DFT results

Within RPBE//rev-vdW-DF2, the reaction Ru(Me-amd)2(CO)2* → Ru(Me-amd)(CO)2* + Me-amd* on Ru(10-15) precovered with 5.9 CO per nm² (1.69 nm² cell, Me-amd: N,N'-dimethylacetamidinate) is found to have a coverage-induced shift of the transition-state energy from its clean-surface value, both relative to the gas phase of 2.56 eV. bond cleavage in (CH3)3CNH2* yielding (CH3)3CNH* and H* on the (110) facet of Mo after preadsorption of 2.3 C5H4Et per nm² (simulation cell of 1.75 nm² in the surface plane) was studied in rev-vdW-DF2 (remark: this method missed its lab check on clean surfaces' barriers; the clean surface's cell may differ in width), where its coverage-induced shift of the transition-state energy from its clean-surface value, both relative to the gas phase equals 0.66 eV. Within RPBE//rev-vdW-DF2, the reaction Ir(EtCp)(cod)* → Ir(cyclo[C(CHCH3)CHCHCHCH])(cod)* + H* on Ir(111) precovered with 3.7 CO per nm² (1.61 nm² cell, cod: 1,5-cyclooctadiene) (remark: it binds differently on the clean surface) is found to have a coverage-induced shift of the transition-state energy from its clean-surface value, both relative to the gas phase of 0.09 eV.